Relaxed structures from a DFT study of one S atom on free-standing pristine monolayer 1H-MoS2

They can include metastable forms, forms that only their symmetry keeps from distorting, and reference structures, such as a clean host or a free molecule. Many lattices were held, and may come from another functional. Learned potentials proposed many of the starting structures, and made any amorphous part.

A sheet (27 Mo and 55 S atoms), relaxed in r2SCAN+rVV10:
82
Lattice="14.2902 8.2505 0 -14.2902 8.2505 0 0 0 17" pbc="T T F"
S -1.57 0.905 6.028
S -6.335 3.656 6.013
S -3.161 3.67 6
S 0.021 3.67 5.999
S 3.195 3.656 6.013
S -11.095 6.405 6.015
S -7.921 6.406 6.014
S -4.746 6.41 6.012
S -1.569 6.407 6.014
S 1.607 6.41 6.012
S 4.782 6.406 6.013
S 7.956 6.405 6.014
S -12.67 9.151 6.001
S -9.504 9.155 6.013
S -6.333 9.156 6.014
S -3.157 9.156 6.014
S 0.018 9.156 6.014
S 3.194 9.156 6.014
S 6.365 9.155 6.012
S 9.531 9.151 6.001
S -7.92 11.906 6.014
S -4.748 11.903 6.013
S -1.57 11.905 6.014
S 1.609 11.903 6.013
S 4.781 11.906 6.014
S -3.168 14.646 6.001
S 0.029 14.646 6.002
Mo -3.186 1.839 7.557
Mo 0.046 1.839 7.556
Mo -7.922 4.573 7.573
Mo -4.744 4.577 7.57
Mo -1.57 4.569 7.569
Mo 1.605 4.577 7.569
Mo 4.782 4.572 7.573
Mo -12.687 7.324 7.569
Mo -9.508 7.323 7.574
Mo -6.334 7.323 7.573
Mo -3.158 7.323 7.573
Mo 0.019 7.323 7.573
Mo 3.195 7.323 7.573
Mo 6.369 7.323 7.573
Mo 9.547 7.324 7.569
Mo -11.093 10.069 7.57
Mo -7.92 10.074 7.573
Mo -4.745 10.072 7.574
Mo -1.57 10.072 7.573
Mo 1.606 10.072 7.574
Mo 4.781 10.073 7.573
Mo 7.954 10.069 7.57
Mo -6.333 12.822 7.573
Mo -3.162 12.822 7.571
Mo 0.023 12.821 7.571
Mo 3.194 12.822 7.574
Mo -1.57 15.541 7.557
S -1.569 0.907 9.082
S -6.333 3.655 9.13
S -3.161 3.655 9.129
S 0.022 3.654 9.128
S 3.194 3.655 9.129
S -11.1 6.408 9.132
S -7.921 6.405 9.134
S -4.746 6.407 9.132
S -1.569 6.402 9.131
S 1.607 6.407 9.132
S 4.782 6.405 9.133
S 7.961 6.408 9.131
S -12.683 9.161 9.129
S -9.507 9.156 9.133
S -6.333 9.156 9.133
S -3.157 9.155 9.134
S 0.018 9.155 9.134
S 3.194 9.156 9.133
S 6.368 9.156 9.132
S 9.544 9.16 9.129
S -7.921 11.907 9.133
S -4.746 11.905 9.133
S -1.57 11.906 9.13
S 1.607 11.904 9.133
S 4.782 11.906 9.134
S -3.155 14.654 9.129
S 0.015 14.654 9.129
S -1.568 0.913 11.001

A sheet (27 Mo and 55 S atoms), relaxed in r2SCAN+rVV10:
82
Lattice="14.2902 8.2505 0 -14.2902 8.2505 0 0 0 17" pbc="T T F"
S -3.188 9.154 6.349
S 0.011 9.153 6.349
S 3.175 3.632 6.427
S 6.35 3.665 6.401
S -7.974 6.405 6.397
S -4.784 6.409 6.368
S -1.589 6.389 6.385
S 1.607 6.41 6.37
S 4.797 6.406 6.399
S -9.57 9.159 6.43
S -6.387 9.16 6.368
S 3.21 9.159 6.37
S 6.394 9.158 6.43
S -4.783 11.911 6.385
S -1.589 11.911 6.384
S 1.607 11.91 6.385
S 4.764 11.914 6.401
S 7.937 11.882 6.426
S 1.521 0.914 6.544
S -3.17 3.633 6.479
S -0.007 3.634 6.479
S 7.991 6.437 6.463
S 9.591 9.165 6.544
S -3.14 14.686 6.548
S -0.038 14.685 6.547
S 3.124 14.687 6.462
S 12.701 9.102 6.804
Mo -6.37 7.334 7.931
Mo -3.187 7.335 7.919
Mo 0.009 7.335 7.92
Mo 3.193 7.333 7.933
Mo -4.782 10.058 7.92
Mo -1.588 10.053 7.911
Mo 1.604 10.057 7.921
Mo -4.789 4.618 7.965
Mo -1.589 4.617 8.006
Mo 1.611 4.618 7.966
Mo 4.769 4.577 7.965
Mo -9.535 7.325 7.986
Mo 6.359 7.325 7.987
Mo -11.121 10.075 8.028
Mo -7.951 10.076 7.957
Mo 4.774 10.076 7.957
Mo 7.943 10.075 8.028
Mo -6.356 12.816 7.974
Mo -3.202 12.76 7.974
Mo 0.024 12.759 7.973
Mo 3.18 12.816 7.973
Mo 6.343 12.827 7.964
Mo 9.536 7.315 8.095
Mo 1.577 15.565 8.094
Mo -3.21 1.925 8.17
Mo 0.032 1.925 8.169
Mo -1.589 15.421 8.257
S -6.369 3.693 9.543
S 3.191 3.692 9.544
S -7.93 6.412 9.518
S 4.754 6.413 9.52
S -4.781 6.463 9.497
S -1.589 6.478 9.506
S 1.603 6.463 9.499
S -9.505 9.157 9.549
S -6.356 9.153 9.496
S -3.182 9.154 9.473
S 0.004 9.154 9.474
S 3.179 9.154 9.496
S 6.329 9.158 9.55
S -4.794 11.841 9.519
S -1.589 11.828 9.51
S 1.617 11.842 9.518
S -7.945 11.9 9.525
S 4.768 11.9 9.525
S -3.249 3.847 9.597
S 0.072 3.847 9.597
S 7.9 6.377 9.577
S -3.279 14.453 9.633
S 0.102 14.452 9.632
S 3.214 14.627 9.576
S -12.669 9.167 9.652
S 9.49 9.168 9.653
S -1.589 1.714 10.034
S 12.702 8.093 10.651
